We ran mTASK on KNbS₃ (R3̄) and found that its calculated bandgap is 2.03 eV.
We ran HSEsol on hexagonal MnCoGe (+2.4% (101̄0) biaxial strain) and found that its lowest zone-center optical phonon frequency (negative if imaginary) is -60.55 cm^-1.